Computed values

formula & space group & method & remark & energy of mixing from NiMn and CoMn in the Pm-3m structure [meV/atom] \\
\hline
CoNi3Mn4 & Im-3m & DFT-PBEsol & doubtful & 3.122 \\